{"compound": "bare a-Al2O3", "system": "surface Al atom (bonded to 3 O, and to S of the adsorbate; 0.2 Å below the adsorbate-free surface's top heavy atom) beside intact adsorbed H2S, surface coverage 0.90 nm⁻²", "method": "r2SCAN+rVV10", "remark": "one small patch, and a learned potential made the glass; at best metastable, as a reacted form is lower", "smallest bonded Al–O distance [angstrom]": 1.69, "longest Al-O bond distance [angstrom]": 1.80, "aluminum–sulfur bond distance to the adsorbate [angstrom]": 2.48}